DFT results

[GAM] Ba2OTe (P4/nmm), -3% biaxial strain parallel to (001): average electron effective mass = 0.39 m0
[BEEF-vdW] La6Bi3PSe2 (C2/m): ΔHf = -1.43 eV atom⁻¹